Crystal, Space group, Method, Energy of formation [eV/atom]
Mg3Nb2O8, R-3m, OFR2, -2.8